According to LDA, lead substituting for magnesium (PbMg) in Mg1 Sn1 Ti2 in P4/mmm (1 of 8 replaced) (remark: doubtful: it includes the strain energy of another functional's geometry) has an energy of substitution of 0.3 eV. According to PET-OMAD-S (machine-learned potential), yttrium substituting for barium (YBa) in Au3 Ba2 Sb4 Sn1 in C222 (1 of 6 replaced) has an energy of substitution of 0.6 eV. According to HSE06, carbon substituting for nitrogen (C(N)) (next to 3 Ti and 3 Zr) in N4 Ti2 V1 Zr1 in R-3m (1 of 16 replaced) has an energy of substitution of 1.2 eV. At the optB88-vdW level, antimony substituting for iridium (SbIr) in Ge4 Ir1 in P3_121 (1 of 6 replaced) (remark: doubtful: it includes the strain energy of another functional's geometry) shows an energy of substitution of 2.9 eV.